DFT results

| crystal | space group | method | result |
|---|---|---|---|
| CaNi6Sb4 | P-6m2 | r2SCAN | electrons per atom (filled shells, Ni 3d) 9.0; band centre from the Fermi level (filled shells, Ni 3d) -1.95 eV; electrons per atom (filled shells, Sb 5s) 1.6; band centre from the Fermi level (filled shells, Sb 5s) -10.47 eV; electrons per atom (filled shells, Sb 5p) 3.8; band centre from the Fermi level (filled shells, Sb 5p) -4.25 eV |
| Ba6NiAg | P-31c | r2SCAN | electrons per atom (filled shells, Ba 5p) 6.0; band centre from the Fermi level (filled shells, Ba 5p) -14.55 eV; electrons per atom (filled shells, Ni 3d) 9.2; band centre from the Fermi level (filled shells, Ni 3d) -1.50 eV; electrons per atom (filled shells, Ag 4d) 9.9; band centre from the Fermi level (filled shells, Ag 4d) -5.09 eV |